Computed values

Calculations on Mg$_{2}$Sc$_{2}$Ag$_{3}$Zn [P$\bar{4}$m2, No. 115] with rev-vdW-DF2 yield a formation energy from the elements of -0.31 eV per atom.